With rigid-ion Morse (force field), we obtain for delafossite copper aluminum oxide [#166] (+1.2% biaxial strain in the (0001) plane) an energy relative to the unstrained structure of 3.330 meV atom⁻¹ and a mean in-plane normal stress in the tension-positive convention of 4.407 GPa.

With PET-OMat-S (machine-learned potential), we obtain for Ge3SiO8 [P2] (-0.5% biaxial strain in the (001) plane) an energy relative to the unstrained structure of 0.627 meV atom⁻¹ and a mean in-plane normal stress in the tension-positive convention of -2.232 GPa.

With LDA, we obtain for In2GaAlO6 [#187] (-2% biaxial strain in the (11-20) plane) an energy relative to the unstrained structure of 8.087 meV atom⁻¹ and a mean in-plane normal stress in the tension-positive convention of -5.792 GPa.

Calculations on In2TeS [Fmmm] (+3% biaxial strain in the (010) plane, other dimensions held) with PBEsol yield an energy relative to the unstrained structure of 9.937 meV atom⁻¹ and a mean in-plane normal stress in the tension-positive convention of 1.862 GPa.

Calculations on InAlS3 [P63/mmc] (+1% uniaxial strain along [11-20], other dimensions held) with LDA yield an energy relative to the unstrained structure of 0.774 meV atom⁻¹ and a σ (uniaxial, tension positive) of 1.230 GPa.

With PBE, we obtain for half-Heusler ScNiBi [F-43m] (-1.6% biaxial strain in the (001) plane) an energy relative to the unstrained structure of 6.664 meV atom⁻¹ and a mean in-plane normal stress in the tension-positive convention of -3.255 GPa.

With SevenNet-l3i5 (machine-learned potential), we obtain for chromium vanadate [#65] (-2% uniaxial strain along [001]) an energy relative to the unstrained structure of 3.403 meV atom⁻¹ and a σ (uniaxial, tension positive) of -5.415 GPa.

Calculations on Sc2GaN3 [Immm] (+3.6% uniaxial strain along [100]) with LDA yield an energy relative to the unstrained structure of 16.31 meV atom⁻¹ and a σ (uniaxial, tension positive) of 13.48 GPa.

With CHGNet 0.3.0 (machine-learned potential), we obtain for Ta5NbC6 [#47] (+3% biaxial strain in the (001) plane, other dimensions held) an energy relative to the unstrained structure of 35.80 meV atom⁻¹ and a mean in-plane normal stress in the tension-positive convention of 15.95 GPa.

Calculations on WMoS2Se2 [P-6m2] (+1% biaxial strain in the (0001) plane) with PET-OMAD-S+D3(BJ) (machine-learned potential) yield an energy relative to the unstrained structure of 2.937 meV atom⁻¹ and a mean in-plane normal stress in the tension-positive convention of 2.647 GPa.

With PBEsol, we obtain for TaNbV2N4 [#25] (+1% biaxial strain in the (001) plane) an energy relative to the unstrained structure of 4.452 meV atom⁻¹ and a mean in-plane normal stress in the tension-positive convention of 7.681 GPa.

With PBEsol, we obtain for Sn2GeTe3 [#164] (+2% biaxial strain in the (11-20) plane, other dimensions held) (remark: doubtful) an energy relative to the unstrained structure of 7.888 meV atom⁻¹.

Calculations on TiV3O8 [Cm] (-2.4% biaxial strain in the (001) plane) with PET-OMat-S (machine-learned potential) yield an energy relative to the unstrained structure of 11.42 meV atom⁻¹ and a mean in-plane normal stress in the tension-positive convention of -6.109 GPa.

Calculations on PbSiGe2 [#115] (+1% biaxial strain in the (001) plane, other dimensions held) with PET-MAD-S 1.6 (machine-learned potential) yield an energy relative to the unstrained structure of 2.140 meV atom⁻¹ and a mean in-plane normal stress in the tension-positive convention of 1.278 GPa.

With PBE, we obtain for ZB gallium arsenide (-1.5% biaxial strain in the (001) plane) an energy relative to the unstrained structure of 3.646 meV atom⁻¹ and a mean in-plane normal stress in the tension-positive convention of -1.668 GPa.

Calculations on HgZnSSe [P3m1] (-4.5% biaxial strain in the (0001) plane) with SevenNet-0 (machine-learned potential) yield an energy relative to the unstrained structure of 27.63 meV atom⁻¹ and a mean in-plane normal stress in the tension-positive convention of -4.122 GPa.